Simulation summary

We ran r²SCAN on fluorite PtAl2(110) roughened by 0.5 monolayer of its own atoms on random lattice sites (arithmetic mean, n = 2 samples, simulation cell 148 Å² in area) (remark: not checked against measurements) and found that its fraction of reflected electrons with conserved in-plane wavevector is 0.37 and its proportion of electrons scattered into another band on reflection is 0.48.